DFT results

rev-vdW-DF2 gives the band of the Si-O stretch of OH bonded to Si (mixed with the motion of the slab's own bonds; the higher in wavenumber of 2 such; one mode per cell) at the reacting site before the step O-H* + SiHCl3 → O-SiHCl2* + HCl on SiO2 (amorphous, surface OH: 4.1 nm⁻²) (slab model with a cell area of 1.5 nm²) (remark: not checked against measurements; one small patch, and a learned potential made the glass) an out-of-plane IR intensity per cell of 48 km/mol.
PBEsol gives the band of the Si-Si stretch of Si bonded to C, two O and Si (mixed with the motion of the slab's own bonds; one mode per cell) at the reacting site after the step Si-H* + Si(nPr)(OMe)3 → Si-Si(nPr)(OMe)2* + MeOH on H-terminated Si(100)-(2×1) (one H per dimer atom) (slab model with a cell area of 1.2 nm²) (remark: not checked against measurements; the product may have lower forms) an out-of-plane IR intensity per cell of 8.1 km/mol.